Compound	Space group	System	Method	Remark	Isotropic ¹³C hyperfine coupling constant [MHz]	b(¹³C) (where A∥ = a + 2b) [MHz]	∫(ρ↑ − ρ↓) dV over the atom's Voronoi cell [electrons]
3C-carborundum	-	oxygen on the carbon site, 3C polytype, charge +1, spin 1/2, about Td symmetry, nucleus: C with 4 Si at 1.88 to 1.89 Å, 3.5 Å from the atom with the most spin, mean of 12 alike	DD-PBE0 on HSE06 geometries	the cell is far too small for this state	1.61	-0.05	0.002
cubic carbon (C)	Fd-3m	arsenic-vacancy complex, charge +1, spin 1, about D3d symmetry, nucleus: C with 4 C at 1.54 to 1.56 Å, 2.46 Å from the atom with the most spin, mean of 6 alike	PBEsol on HSE06 geometries	-	2.57	1.07	0.015